Computed values

- Cr2GeC MAX phase: PBEsol volume 10.8 A^3/atom
- Ga2TiO2 (P-1, no. 2): r2SCAN density 5.10 g/cm^3, formation energy ΔEcp relative to the most competing phases 70 meV atom⁻¹, cohesion energy 5.14 eV per atom, N(EF) 0.20 per eV per atom